Computed values

1. an O vacancy holding two H in amorphous InGaZnO4 of low density (4.75 g/cm³), mean over sites: HSE06 (relaxed in HSE06) + transition-state theory with r2SCAN prefactors (remark: a learned potential made the glass; not checked against measurements) log10 of the lowest-barrier hop's rate per second (charge 0, H moves among the metals, at 100 °C) 2.9, log10 of the lowest-barrier hop's rate per second (charge 0, H moves among the metals, at 250 °C) 5.9, log10 of the lowest-barrier hop's rate per second (charge 0, H moves among the metals, at 400 °C) 7.5